DFT results

[r2SCAN+rVV10] a-Zn0.33Sn0.26In0.21Ga0.2Ox (remark: a learned potential made the glass): average Ga Born effective charge Z* = 2.97 e, average In Born effective charge Z* = 3.26 e, average O Born effective charge Z* = -2.06 e, average Sn Born effective charge Z* = 3.96 e, average Zn Born effective charge Z* = 2.17 e
[r2SCAN+rVV10] a-In0.68Al0.2Si0.06Sn0.06Ox (remark: a learned potential made the glass): average Al Born effective charge Z* = 2.85 e, average In Born effective charge Z* = 3.24 e, average O Born effective charge Z* = -2.06 e, average Si Born effective charge Z* = 3.28 e, average Sn Born effective charge Z* = 3.96 e
[r2SCAN+rVV10] a-Al0.38Nb0.11Te0.51Ox (remark: a learned potential made the glass): average Al Born effective charge Z* = 3.12 e, average Nb Born effective charge Z* = 5.58 e, average O Born effective charge Z* = -2.06 e, average Te Born effective charge Z* = 3.96 e
[r2SCAN+rVV10] amorphous Zn73Sn22In5 oxide (remark: a learned potential made the glass): average In Born effective charge Z* = 3.18 e, average O Born effective charge Z* = -2.07 e, average Sn Born effective charge Z* = 3.92 e, average Zn Born effective charge Z* = 2.13 e
[r2SCAN+rVV10] a-Se0.44Ga0.28Ge0.28 (remark: a learned potential made the glass): average Ga Born effective charge Z* = 2.39 e, average Ge Born effective charge Z* = 0.94 e, average Se Born effective charge Z* = -2.09 e
[r2SCAN+rVV10] a-B0.66N0.26C0.08 (3.087 g/cc) (remark: a learned potential made the glass; the glass is under strong stress): average B Born effective charge Z* = 1.14 e, average C Born effective charge Z* = -1.91 e, average N Born effective charge Z* = -2.30 e
[r2SCAN+rVV10] a-B0.59Si0.41Ox (remark: a learned potential made the glass): average B Born effective charge Z* = 2.20 e, average O Born effective charge Z* = -1.54 e, average Si Born effective charge Z* = 3.25 e
[r2SCAN+rVV10] amorphous hafnium lanthanum zirconium oxynitride (Hf0.62La0.25Zr0.13O1.12N0.503) (remark: a learned potential made the glass): average Hf Born effective charge Z* = 4.72 e, average La Born effective charge Z* = 4.32 e, average N Born effective charge Z* = -3.26 e, average O Born effective charge Z* = -2.67 e, average Zr Born effective charge Z* = 4.80 e
[r2SCAN+rVV10] amorphous Sn52In38Zn10 oxide (remark: a learned potential made the glass): average In Born effective charge Z* = 3.35 e, average O Born effective charge Z* = -2.11 e, average Sn Born effective charge Z* = 4.05 e, average Zn Born effective charge Z* = 2.20 e
[r2SCAN+rVV10] amorphous germanium-antimony-selenium (25 at.% Ge, 25 at.% Sb and 50 at.% Se) (remark: a learned potential made the glass): average Ge Born effective charge Z* = 2.19 e, average Sb Born effective charge Z* = 1.97 e, average Se Born effective charge Z* = -2.13 e
[r2SCAN+rVV10] amorphous silicon-boron-carbon-nitrogen (24 at.% Si, 20 at.% B, 38 at.% C and 18 at.% N, 3.048 g/cc) (remark: a learned potential made the glass): average B Born effective charge Z* = 1.34 e, average C Born effective charge Z* = -1.42 e, average N Born effective charge Z* = -2.84 e, average Si Born effective charge Z* = 3.25 e
[r2SCAN+rVV10] an amorphous solid of 49.3% PbO, 50.7% SiO2 by moles (remark: a learned potential made the glass): average O Born effective charge Z* = -2.05 e, average Pb Born effective charge Z* = 2.86 e, average Si Born effective charge Z* = 3.33 e